First-principles data

Crystal & System & Method & Remark & Result \\
\hline
amorphous indium gallium zinc oxide with an atomic ratio of In:Ga:Zn = 2:3:1 & H atom (neighbours Ga at 1.57 Å (which has 3 O), In at 2.36 Å (5 O); nearest O at 2.48 and 2.67 Å) at an O vacancy holding one H (charge -1; as H on metal; the missing O was bonded to 2 In, 1 Ga and 1 Zn; nearest metals In at 2.1 Å, Zn at 2.1 Å, Ga at 2.3 Å, In at 2.9 Å and Ga at 3.4 Å) & HSE06 on r2SCAN geometries & such values missed their lab check, which had only other elements; a learned potential made the glass; it may ionize in a larger cell; metals trap two of the electrons, and in HSE06 such forms are almost never as stable as charge +1 & nuclear quadrupole coupling constant C_Q of ²H 0.068 MHz; EFG asymmetry parameter η 0.20 \\
bare (001) surface of the monoclinic polymorph of HfO$_2$ & ordered monolayer of the alcohol C10H5F17O (R-OH → RO* + H*, R = 1H,1H,2H,2H-perfluorodecyl, H* on a surface anion) & BEEF-vdW on rev-vdW-DF2 geometries & this kind of calculation missed its lab check; at one density or more, the reference surface relaxed to a lower form & molecular areal density of lowest energy per molecule (candidates 1.9, 2.53 and 3.79) 1.90 molecules/nm² \\